Calculated properties

Cu<sub>15</sub>ZnAl<sub>4</sub> (#123)
functional: DFT-r2SCAN
partial DOS of Cu 3d states at E<sub>F</sub> per eV and Cu atom: 0.095
partial DOS of Zn 3d states at E<sub>F</sub> per eV and Zn atom: 0.007
partial DOS of Al 3p states at E<sub>F</sub> per eV and Al atom: 0.47

Pt<sub>6</sub>InGe (#123)
functional: DFT-r2SCAN
real part of the dielectric function at 633 nm: 8.9
ε″(633 nm): 38

YSc<sub>2</sub>Mg<sub>5</sub> (#139)
functional: DFT-r2SCAN
total magnetic moment per atom: 0.08 μ_B/atom

ZrVGe (#129)
functional: DFT-r2SCAN
Fermi-level density of states: 0.43 per eV per atom

RaIn<sub>2</sub>I<sub>8</sub> (#12)
functional: r2SCAN+rVV10
atomic volume: 47.2 A^3/atom

Y<sub>2</sub>CuGe<sub>3</sub> (#25)
functional: DFT-r2SCAN
atomic volume: 20.0 A^3/atom

Rh<sub>2</sub>AuBe<sub>3</sub> (#123)
functional: DFT-r2SCAN
average Bader charge of Rh: -1.89 e
average Bader charge of Au: -0.96 e
average Bader charge of Be: 1.58 e

Y<sub>4</sub>Au<sub>3</sub>Zn (#25)
functional: DFT-r2SCAN
V<sub>zz</sub>(Zn): 4.70 ×10²¹ V/m²
quadrupole asymmetry parameter for zinc: 0.12
magnitude of the Zn quadrupole coupling constant: 13.9 MHz
highest Zn NQR frequency: 4.15 MHz

NiPt5 (P4/mmm)
functional: DFT-r2SCAN
C11: 409 GPa
C12: 155 GPa
C13: 212 GPa
C33: 323 GPa
C44: 88.2 GPa
C66: 56.7 GPa

ScZrCoSi<sub>2</sub> (#12)
functional: DFT-r2SCAN
volume scaling exponent of the magnetic moment: 4.93
inverse volume compressibility: 141 GPa

ZrI2Br (Cmcm)
functional: DFT-HSE06
calculated E<sub>g</sub>: 0.61 eV

Ni3Pd12Zn (P4/mmm)
functional: DFT-r2SCAN
partial DOS of Ni 3d states at E<sub>F</sub> per eV and Ni atom: 1.88
partial DOS of Pd 4d states at E<sub>F</sub> per eV and Pd atom: 1.00
partial DOS of Zn 3d states at E<sub>F</sub> per eV and Zn atom: 0.009

Y<sub>3</sub>IrC<sub>4</sub> (#71)
functional: DFT-r2SCAN
wavelength at the reflectance minimum: 660 nm
reflectance at the dip: 35 %

SrYPt<sub>2</sub>Ga<sub>2</sub> (#164)
functional: DFT-r2SCAN
Fermi-level density of states: 0.53 per eV per atom

Sr2CaSnO (P4/mmm)
functional: r2SCAN+rVV10
Im ε<sub>inter</sub> at ħω = 0.5 eV: 7.7
Im ε<sub>inter</sub> at ħω = 0.75 eV: 7.0
Im ε<sub>inter</sub> at ħω = 1 eV: 7.0
Im ε<sub>inter</sub> at ħω = 1.25 eV: 7.4
Im ε<sub>inter</sub> at ħω = 1.5 eV: 7.7
Im ε<sub>inter</sub> at ħω = 2 eV: 8.5

Zr<sub>6</sub>CoGe<sub>2</sub> (#189)
functional: DFT-r2SCAN
absorption cross section per particle volume (C<sub>abs</sub>/V) for a small sphere immersed in water, 400 to 700 nm: 16 μm²/μm³
absorption cross section per particle volume (C<sub>abs</sub>/V) for a small sphere immersed in water, 700 to 1350 nm: 5.0 μm²/μm³

KLiReBr<sub>6</sub> (#163)
functional: r2SCAN+rVV10
atomic volume: 30.8 A^3/atom

BaC8 (Fddd)
functional: DFT-r2SCAN
Ba 5p PDOS per atom integrated over occupied states: 5.9
occupied Ba 5p band centre relative to E<sub>F</sub>: -14.80 eV
C 2p PDOS per atom integrated over occupied states: 3.0
occupied C 2p band centre relative to E<sub>F</sub>: -7.82 eV

Th(C2O4)2·2H2O (C2/c)
functional: r2SCAN+rVV10 shifted to the HSE06 gap
photon energy at which the direct absorption coefficient reaches 1 μm⁻¹: 5.31 eV
calculated blueshift of the absorption onset from the bandgap: 0.13 eV
photon energy at which the direct absorption coefficient reaches 10 μm⁻¹: 6.09 eV
direct absorption coefficient at 589 nm: 0.00 per μm
ideal solar cell efficiency η (thickness L = 0.5 μm, direct absorption): 0.0 %

rhombohedral UIn3Sc3Te8 (R-3m)
functional: r2SCAN+rVV10
V<sub>zz</sub>(Sc): -0.55 ×10²¹ V/m²
quadrupole asymmetry parameter for scandium: 0.51
magnitude of the Sc quadrupole coupling constant: 2.92 MHz
highest Sc NQR frequency: 0.609 MHz
V<sub>zz</sub>(In): -0.95 ×10²¹ V/m²
quadrupole asymmetry parameter for indium: 0.77

cubic perovskite CsHgF<sub>3</sub>
functional: DFT-r2SCAN
pressure coefficient of the band gap dE_g/dP: -0.2 meV/GPa
calculated V(dE_g/dV): 0.01 eV
calculated volume deformation potential of the minimum direct band gap: -6.34 eV
inverse volume compressibility: 60.3 GPa

W2O5 (P2/m)
functional: r2SCAN+U
total magnetic moment per atom: 0.00 μ_B/atom

RaLa<sub>2</sub>F<sub>8</sub> (#12)
functional: DFT-r2SCAN
energy spacing of the two uppermost valence bands: 0.00 eV

La<sub>3</sub>Ni<sub>8</sub>Sn (#160)
functional: DFT-r2SCAN
net μ<sub>spin</sub> (SOC): 0.50 μB per formula unit

MgPaI<sub>6</sub> (#12)
functional: r2SCAN+rVV10
E<sub>VBM</sub> − E<sub>VBM</sub>(opposite spin): 1.17 eV
CBM offset between the two spin channels: 0.53 eV

Na<sub>3</sub>La<sub>2</sub>ScSe<sub>6</sub> (#12)
functional: r2SCAN+rVV10
magnitude of the Sc quadrupole coupling constant: 2.26 MHz
highest Sc NQR frequency: 0.478 MHz

Tl<sub>3</sub>Pu<sub>2</sub>TiSe<sub>6</sub> (#12)
functional: r2SCAN+rVV10
average Bader charge of Tl: 0.55 e
average Bader charge of Pu: 1.69 e
average Bader charge of Ti: 1.62 e
average Bader charge of Se: -1.11 e

Sr<sub>2</sub>Ir<sub>4</sub>InGa<sub>3</sub> (#115)
functional: DFT-r2SCAN
Im ε<sub>inter</sub> at ħω = 3 eV: 11
Im ε<sub>inter</sub> at ħω = 5 eV: 4.4

CrCl<sub>2</sub>F (#71)
functional: DFT-HSE06
calculated smallest direct band-gap energy E<sub>g</sub>,dir: 3.90 eV

ScFe<sub>5</sub>Al<sub>7</sub> (#44)
functional: DFT-r2SCAN
total magnetic moment per atom: 0.78 μ_B/atom

C<sub>10</sub>H<sub>10</sub>ClN<sub>3</sub>O<sub>2</sub>S (#2)
functional: r2SCAN+rVV10
density-of-states mass of conduction electrons: 6.8 m0
effective density of states for electrons at T = 300 K: 4.5e+20 cm^-3
energy difference between the first and second conduction bands: 0.05 eV
effective hole mass: 4.9 m0
DOS effective mass m*<sub>DOS</sub> (holes): 5.4 m0
effective valence band density of states (300 K): 3.1e+20 cm^-3

ScMg<sub>2</sub>Pt<sub>2</sub> (#59)
functional: DFT-r2SCAN
wavelength at the reflectance minimum: 450 nm
reflectance at the dip: 38 %